Formula	Symmetry	System	Functional	Result
Y4Sb3Te	Pmmm	-	PBEsol with spin–orbit coupling	electron phonon coupling lambda 0.19; three lowest branches share of lambda 13 %; superconducting temperature 0.00 K; superconducting temperature anisotropic 0.00 K; Sommerfeld coefficient with phonon enhancement 5.8 mJ/(K² mol of formula units); states of both spins at Fermi level 0.26 per eV per atom
SrMg₂Ga₂N₄	Cm, No. 8	-	DFT (r2SCAN)	volume 13 Å³ per atom
IrSb₃S₆	P2₁/m, No. 11	T/K = 300	r2SCAN+rVV10	cubic forces at classical thermal displacements percent of harmonic 16; four phonon percent of heat carrying phonons scattering 10; tunnelling percent of conductivity 7
BaPtSb	P6̄m2, No. 187	-	PBEsol with spin–orbit coupling	superconducting temperature at other mu star (0.10) 4.4 K; superconducting temperature at other mu star (0.16) 2.8 K